Calculated properties

DFT (r2SCAN) predicts that Zr4W3Mo5 [P-6m2, #187] has a mean atomic volume of 18.4 Å3/atom.
r²SCAN+rVV10 predicts that the (111) Mg3In2Sn3As8 surface [P-42m, #111] has a surface energy per unit area of 0.76 J/m².
r²SCAN+rVV10 predicts that Si15C13O4 [I-4m2, #119] has a mass per unit volume of 3.29 g/cm3, an energy relative to competing phases of 76 meV atom⁻¹ and an E_coh of 6.50 eV atom⁻¹.
DFT (r2SCAN) gives the (103) CaPdAl6 surface [P4/mmm, #123] a surface energy per unit area of 1.19 J/m².
DFT (r2SCAN) gives the (501) surface of Li2HgAl2S5 [C2221] a surface energy per unit area of 0.58 J/m².
hybrid DFT (HSE06) predicts that PaNS [Pnma, #62] has a calculated Eg^dir of 1.44 eV.
HSEsol predicts that Na20Ag4Ge7TeSe28 [P1] has a mean atomic volume of 25.4 Å3/atom.
PET-MAD corrected by r²SCAN, by classical dynamics predicts that TiTaC2 [I41/amd, #141] (temperature: 1600) has a mean linear thermal expansion coefficient from 300 to 1600 K by molecular dynamics with a DFT-corrected potential of 7.9 10⁻⁶/K.
an optimally tuned hybrid with spin-orbit coupling predicts that LiTlCuInS4 [I-4] has a calculated E_gap of 1.37 eV.
r²SCAN+U+rVV10 predicts that alpha-VO(SO4) [P4/n] (remark: the magnetic order is undecided) has a magnetization M of 0.14 μB/atom.
DFT (r2SCAN) predicts that Mo5N6 [P63/mcm] has a compression modulus of 307 GPa.
r²SCAN+rVV10 gives Rb2La2S3 [R-3m] a shear modulus μ of 6 GPa and a Young's modulus of 18 GPa.